DFT results

formula	space group	case	experiment	functional	remark	result
cubic HfTl₂F₆	Fm-3m, No. 225	-	-	r2SCAN	-	volume 19 Å³/atom
chalcopyrite BeSiAs2	I-42d	gap: HSE06, wavelength: 589, thickness: 500	-	r²SCAN+rVV10 with independent particles and HSE06's gap, where absorption reaches 1 per μm	-	photon energy at which the absorption coefficient reaches 1 μm⁻¹ 2.90 eV
triclinic EuB₂OF₆	P1, No. 1	-	-	r²SCAN+rVV10	-	heat of formation -3.4 eV/atom
tetragonal PrSi₂	I4₁/amd, No. 141	-	-	r2SCAN	-	volume 21 Å³/atom
SmHg3	Pm-3m	-	-	r2SCAN	4f moments left out	magnetic moment 0.0 μB/atom
MgMoTeO6	P21212	-	-	r²SCAN+rVV10	-	heat of formation -2.0 eV/atom
tetragonal AlPd₆La	I4/mmm, No. 139	-	-	r2SCAN	-	heat of formation -0.7 eV/atom
orthorhombic CuCl	Cmme, No. 67	-	CuCl (γ): band gap = 3.4 eV (direct)	r²SCAN+rVV10	-	theoretical band gap Eg 2.5 eV
Li2Ca5	R-3m	-	-	r²SCAN+rVV10	-	volume 38 Å³/atom
hexagonal Hg₂Gd	P6/mmm, No. 191	-	-	r²SCAN+rVV10	the magnetic order is undecided	site magnetic moment (max.) 7.31 μB; saturation magnetic polarisation Js 1.25 T; abs(P(EF)) 24 %; energy by which FM order is favored over the best competing order 0.0 meV per magnetic atom
hexagonal VTlBr₃	P6₃/mmc, No. 194	-	-	r²SCAN+U	-	magnetic moment 0.0 μB/atom
tetragonal Al₅Fe₂V	I4/mmm, No. 139	-	-	r2SCAN	-	heat of formation -0.2 eV/atom